r2SCAN + a wind-force scattering model gives the hop of a host Al atom into an adjacent Al vacancy in rhombohedral MoAl5 (R-3c) (diffusion step of 2.79 Å between crystallographically equivalent Al sites, Wyckoff position 18e, displacement -0.66, -0.34, 0 in lattice coordinates) (remark: this method missed its lab check; its sign is often wrong in transition metals) a wind effective valence times resistivity, K, with the current parallel to the atomic jump (negative sign for a wind force along the electron flow) of -28 μΩ cm. PBEsol + a wind-force scattering model predicts that the hop of a host W atom into an adjacent W vacancy in cubic W (wolfram) (Im-3m) (2.74 Å hop along (0.5, 0.5, 0.5) in fractional coordinates) (remark: the same calculation in r2SCAN missed its lab check; the calculated sign isn't robust; its sign is often wrong in transition metals) has a wind effective valence times resistivity, K, with the current parallel to the atomic jump (negative sign for a wind force along the electron flow) of 62 μΩ cm.